DFT results

With r²SCAN, we obtain for the polar Pca2₁ phase of Hf0.5Zr0.5O2 with 6.25 cat.% Ti ((111) film at +2% biaxial strain, one quasi-random Hf15Zr15Ti2O64 cell, uniform polarization reversal with the polar and spacer layers swapping roles) (remark: not checked against measurements) an energy of the reversed state relative to the start, with the dopants left in place of 0.1 meV per formula unit and a spontaneous polarization (half the charge switched along c) of 40.8 μC/cm².
Calculations on HfO2 (polar orthorhombic, No. 29) doped with Gd and Nb on 3.12% and 3.12% of the cation sites respectively (stress-free, one quasi-random Hf30GdNbO64 cell, uniform polarization reversal with the polar and spacer layers swapping roles) with GGA-PBEsol (remark: not checked against measurements) yield an energy of the reversed state relative to the start, with the dopants left in place of 0.4 meV per formula unit and a spontaneous polarization (half the charge switched along c) of 54.1 μC/cm².
Calculations on O-deficient orthorhombic Pca2_1 HfO2 with uncompensated vacancies on 1.56% of the O sites ((111) film at +2% biaxial strain, Hf32O63 cell, uniform polarization reversal with the polar and spacer layers swapping roles) with DFT-LDA (remark: not checked against measurements) yield an energy of the reversed state relative to the start, with the dopants left in place of 7.8 meV per formula unit and a spontaneous polarization (half the charge switched along c) of 52.8 μC/cm².
With r²SCAN, we obtain for polar orthorhombic (Pca21) ZrO2 with Sc on 6.25% of the cation sites and compensating vacancies on 1.56% of the O sites ((111) film at -2% biaxial strain, one quasi-random Zr30Sc2O63 cell, uniform polarization reversal through the tetragonal structure) (remark: not checked against measurements) an energy of the reversed state relative to the start, with the dopants left in place of 0.7 meV per formula unit and a spontaneous polarization (half the charge switched along c) of 51.0 μC/cm².
With DFT-LDA, we obtain for polar orthorhombic (Pca21) HfO2 with Gd on 6.25% of the cation sites and Ta on 6.25% of the cation sites (stress-free, one quasi-random Hf28Gd2Ta2O64 cell, uniform polarization reversal with the polar and spacer layers swapping roles) (remark: not checked against measurements) an energy of the reversed state relative to the start, with the dopants left in place of -1.9 meV per formula unit and a spontaneous polarization (half the charge switched along c) of 56.3 μC/cm².
Calculations on polar orthorhombic (Pca21) Hf0.5Zr0.5O2 with Al on 6.25% of the cation sites and compensating vacancies on 1.56% of the O sites ((111) film at +1% biaxial strain, one quasi-random Hf15Zr15Al2O63 cell, uniform polarization reversal with the polar and spacer layers swapping roles) with GGA-PBEsol (remark: not checked against measurements) yield an energy of the reversed state relative to the start, with the dopants left in place of 25.1 meV per formula unit and a spontaneous polarization (half the charge switched along c) of 42.2 μC/cm².
With GGA-PBEsol, we obtain for the polar Pca2₁ phase of HfO2 with 6.25 cat.% C (stress-free, one quasi-random Hf30C2O64 cell, uniform polarization reversal with oxygen crossing the cation planes, through Pbcm) (remark: not checked against measurements) an energy of the reversed state relative to the start, with the dopants left in place of 0.0 meV per formula unit and a spontaneous polarization (half the charge switched along c) of 71.9 μC/cm².
Calculations on polar orthorhombic (Pca21) HfO2 with Mg on 3.12% of the cation sites and compensating vacancies on 1.56% of the O sites ((111) film at +1% biaxial strain, one quasi-random Hf31MgO63 cell, uniform polarization reversal with the polar and spacer layers swapping roles) with DFT-LDA (remark: not checked against measurements) yield an energy of the reversed state relative to the start, with the dopants left in place of 17.1 meV per formula unit and a spontaneous polarization (half the charge switched along c) of 51.5 μC/cm².
Calculations on polar orthorhombic (Pca21) HfO2 with Ba on 3.12% of the cation sites and compensating vacancies on 1.56% of the O sites ((111) film at +2% biaxial strain, one quasi-random Hf31BaO63 cell, uniform polarization reversal with the polar and spacer layers swapping roles) with DFT-LDA (remark: not checked against measurements) yield an energy of the reversed state relative to the start, with the dopants left in place of 18.8 meV per formula unit and a spontaneous polarization (half the charge switched along c) of 48.5 μC/cm².
With r2SCAN+rVV10, we obtain for the polar Pca2₁ phase of ZrO2 with 6.25 cat.% Ce ((111) film at -3% biaxial strain, one quasi-random Zr30Ce2O64 cell, uniform polarization reversal with the polar and spacer layers swapping roles) (remark: not checked against measurements) an energy of the reversed state relative to the start, with the dopants left in place of 0.0 meV per formula unit, a spontaneous polarization (half the charge switched along c) of 54.6 μC/cm² and a spontaneous polarization (normal to the film) of 33.0 μC/cm².
With DFT-LDA, we obtain for ZrO2 (polar orthorhombic, No. 29) doped with Ca and Ta on 3.12% and 6.25% of the cation sites respectively (stress-free, one quasi-random Zr29Ta2CaO64 cell, uniform polarization reversal through the tetragonal structure) (remark: not checked against measurements) an energy of the reversed state relative to the start, with the dopants left in place of -3.0 meV per formula unit and a spontaneous polarization (half the charge switched along c) of 56.7 μC/cm².
With DFT-LDA, we obtain for polar orthorhombic (Pca21) HfO2 with Ca on 3.12% of the cation sites and compensating vacancies on 1.56% of the O sites ((001) film at +2% biaxial strain, one quasi-random Hf31CaO63 cell, uniform polarization reversal through the tetragonal structure) (remark: not checked against measurements; the tetragonal structure is no minimum here, so the path may pass by others) an energy of the reversed state relative to the start, with the dopants left in place of 12.2 meV per formula unit and a spontaneous polarization (half the charge switched along c) of 46.7 μC/cm².
With GGA-PBEsol, we obtain for O-deficient orthorhombic Pca2_1 ZrO2 with uncompensated vacancies on 3.12% of the O sites (stress-free, Zr32O62 cell, uniform polarization reversal with the polar and spacer layers swapping roles) (remark: not checked against measurements; an electronic state is unsure) an energy of the reversed state relative to the start, with the dopants left in place of 12.7 meV per formula unit and a spontaneous polarization (half the charge switched along c) of 55.9 μC/cm².
Calculations on the polar Pca2₁ phase of HfO2 with 6.25 cat.% Ce ((001) film at +2% biaxial strain, one quasi-random Hf30Ce2O64 cell, uniform polarization reversal through the tetragonal structure) with r2SCAN+rVV10 (remark: not checked against measurements; the tetragonal structure is no minimum here, so the path may pass by others) yield an energy of the reversed state relative to the start, with the dopants left in place of 3.3 meV per formula unit and a spontaneous polarization (half the charge switched along c) of 44.5 μC/cm².
With r2SCAN+rVV10, we obtain for polar orthorhombic (space group No. 29) HfO2 co-substituted with Gd (3.12% of cation sites) and Sc (3.12% of cation sites) plus compensating O-site vacancies (1.56% of O sites) (stress-free, one quasi-random Hf30GdScO63 cell, uniform polarization reversal with the polar and spacer layers swapping roles) (remark: not checked against measurements) an energy of the reversed state relative to the start, with the dopants left in place of 17.8 meV per formula unit and a spontaneous polarization (half the charge switched along c) of 50.6 μC/cm².
With DFT-LDA, we obtain for polar orthorhombic (Pca21) Hf0.5Zr0.5O2 with Gd on 6.25% of the cation sites and compensating vacancies on 1.56% of the O sites ((111) film at +2% biaxial strain, one quasi-random Hf15Zr15Gd2O63 cell, uniform polarization reversal with the polar and spacer layers swapping roles) (remark: not checked against measurements) an energy of the reversed state relative to the start, with the dopants left in place of 13.3 meV per formula unit and a spontaneous polarization (half the charge switched along c) of 44.9 μC/cm².